Computed values

TmNb<sub>3</sub>MoS<sub>8</sub> [P6<sub>3</sub>/mmc] | r2SCAN (remark: 4f moments left out) | magnetic moment per atom: 0.00 μ_B/atom